Computed values

HCOO/Rh(111) with 1.3 acac nm⁻² preadsorbed, 1.57 nm² cell, acac: acetylacetonate
functional: rev-vdW-DF2
remark: this method missed its lab check on clean surfaces; the clean surface's cell may differ in width
weakening of adsorption relative to the clean surface (positive if weaker): -0.13 eV